Computed values

ordered Na0.5Li0.5O (P63/mmc), (11-20)-oriented surface, 8.2 Å film
functional: r2SCAN meta-GGA
CBM depth below vacuum: 1.7 eV

GaB4As2P2Sb (P1)
functional: B3LYP
remark: doubtful: it includes the strain energy of another functional's geometry
mixing enthalpy with respect to I-4 GaB4P4Sb and I-4 GaB4As4Sb: 3.867 meV atom⁻¹

GaMnGe (P4/nmm), Sn(Ge) center, 1 in 8
functional: BEEF-vdW
density of states within about 0.4 eV of the Fermi energy: 0.567 states/eV per atom
near-EF spin polarization: 6.28 %
total magnetization of the cell: 18.48 Bohr magnetons
highest spin moment of any atom: 2.512 Bohr magnetons

ordered Zr0.5Ti0.5N (C2/m), (0 1 0)-oriented surface, 4.7 Å film
functional: r2SCAN meta-GGA
average distance from each atom to its closest neighbor: 2.092 Å
height difference between the highest and lowest nuclei in the film: 3.049 Å
shortest nearest-neighbor distance: 2.023 Å

TaCaSr2O6 (P21/c), La(Ca) center, 1 in 4
functional: r2SCAN-L
density of states within about 0.4 eV of the Fermi energy: 0.921 states/eV per atom

PbRaTeO6 (P312), (11-20)-oriented surface, 5.5 Å film
functional: HSE06 hybrid DFT
average distance from each atom to its closest neighbor: 1.977 Å
height difference between the highest and lowest nuclei in the film: 5.427 Å
shortest nearest-neighbor distance: 1.800 Å

Al6GaN7 (Imm2), Si(Al) center (site 3 of 3), 8.33% Si
functional: TASK
remark: doubtful: the moment doesn't fit the electron count, so bands are partly filled on this k-mesh
calculated widest DOS gap near the Fermi level EF: 4.006 eV
calculated electronic gap between occupied and empty levels: 0.000 eV

HfCu3Cs2F12 (R-3m), Cs(i)^{×} center, 36-atom cell, from the pure elements
functional: r2SCAN+rVV10
remark: not the ground state; doubtful: it includes the strain energy of another functional's geometry
E_form: -2.2 eV

Sc6Cu5Zn (Cmmm), (010) surface, 20.5 Å film
functional: HSE06 hybrid DFT
WF: 3.6 eV

Sn6Mg5Ca, thin (010)-oriented layer, about 14 Å thick ({110} on the underlying tetragonal axes), with Ag for the outermost Mg
functional: r2SCAN meta-GGA
remark: doubtful
density of states within about 0.2 eV of the Fermi energy: 0.368 states/eV per atom

Na3SmBr6 (R-3), (11-20) surface, 3.7 Å film
functional: HSE06 hybrid DFT
net spin moment: 0.5 μB/atom

Fe2P2O7 (C2/m), (0 1 0)-oriented surface, 8.0 Å film
functional: optPBE-vdW
remark: doubtful: the cells may differ in a second way, such as a distortion that only some of them made, so their differences needn't come from the stated change
CBM depth below vacuum: 4.5 eV

Fe5Si3 (P63/mcm), Li(Fe) center (8-fold site), 3.33% Li
functional: DFT (PBEsol)
density of states within about 0.4 eV of the Fermi energy: 0.896 states/eV per atom
near-EF spin polarization: -28.43 %
total magnetization of the cell: 39.77 Bohr magnetons
highest spin moment of any atom: 1.719 Bohr magnetons

BiSn2Ag (P21/m), (0 1 0)-oriented surface, 13.0 Å film
functional: r2SCAN meta-GGA
remark: doubtful: it includes the strain energy of another functional's geometry
specific surface energy: 0.5 J/m^2

Ga2Ni4La3 (C2/m)
functional: MGGAC
density of states within about 0.4 eV of the Fermi energy: 0.771 states/eV per atom

Zr3Ti3Ge2Si (P-62m), (10-10) surface, 12.1 Å film
functional: r2SCAN+SOC
density of states within about 0.2 eV of the Fermi energy: 0.826 states/eV per atom

ordered Hf0.5Ti0.5S0.5Se1.5 (Pm), nanosheet, 2 layers
functional: HSE06+D3(BJ)
remark: doubtful
calculated electronic band gap: 0.6 eV

orthorhombic Cu2GeSe3
functional: r2SCAN+D3(BJ)+SOC
remark: doubtful: the average over energy may be far from the value at the Fermi level itself, and can even change the other way
density of states within about 0.4 eV of the Fermi energy: 0.171 states/eV per atom

Y5Sc3As7P (R3m)
functional: DFT-LDA
calculated electronic band gap: 0.0 eV

Ti2Rh3Cu, (10-10) film, about 7 Å thick ({211} on the underlying cubic axes), with Au for the outermost Cu
functional: HSEsol
calculated electronic band gap: 0.0 eV

VAg2KO4 (I-42m)
functional: r2SCAN meta-GGA
remark: doubtful
CBM effective mass: 1.18 m_0

GaRhRuZr (F-43m), (1 1 0)-oriented surface, 11.0 Å film
functional: r2SCAN+SOC
density of states within about 0.2 eV of the Fermi energy: 0.462 states/eV per atom

InSc2Cu3O6 (C2/m)
functional: HSE06 hybrid DFT
mean separation ⟨d⟩ between indium and its 6 closest neighbors: 2.179 Å
mean separation ⟨d⟩ between scandium and its 6 closest neighbors: 2.124 Å

ordered Cd0.2Hg0.8S0.2Se0.8 (I-4m2)
functional: HSE06 hybrid DFT
calculated electronic band gap: 0.2 eV

CuPd4Sr2Ge3 (P-4m2), Ge(Pd)^{×} center (site 3 of 3), 30-atom cell
functional: HSE06 hybrid DFT
density of states within about 0.4 eV of the Fermi energy: 0.394 states/eV per atom

Sn2PbBaO6 (Pmm2), Ba(Pb)^{×} center, 40-atom cell, from the pure elements
functional: MACE-MPA-0 (machine-learned potential)
E_form: -4.0 eV

Mg9In2Al (P4/mmm), neutral N interstitial, 48-atom cell, from the pure elements
functional: r2SCAN meta-GGA
E_form: -0.8 eV

AlPt5 (P-62m)
functional: MEAM (force field)
atomic volume: 15 Å^3/atom

Nb3Ti3Ge2Si (P31m)
functional: r2SCAN meta-GGA
density of states within about 0.4 eV of the Fermi energy: 0.752 states/eV per atom

HfCo2Si2 (I4/mmm), Re(Si) center, 1 in 10
functional: HSE06 hybrid DFT
ΔE_sub: 4.0 eV

W2TiMoSe8 (Pmm2), Te substituting for Se (next to 1 Ti and 2 W), 1 in 16
functional: GFN1-xTB (tight binding)
remark: doubtful: the cell isn't fully relaxed
density of states within about 0.4 eV of the Fermi energy: 0.451 states/eV per atom

Zn4Pd2Pt3 (P-3m1), (11-20)-oriented surface, 6.4 Å film
functional: r2SCAN+D3(BJ)-ATM
WF: 5.0 eV